DFT results

compound	space group	method	remark	ZrP–ZrN mixing energy (Fm3̄m endmembers as reference) [meV/atom]
Zr₂PN	P4/mmm	PET-OMAD-S (machine-learned potential)	doubtful: the cell and its end members may not have kept one structure	343.5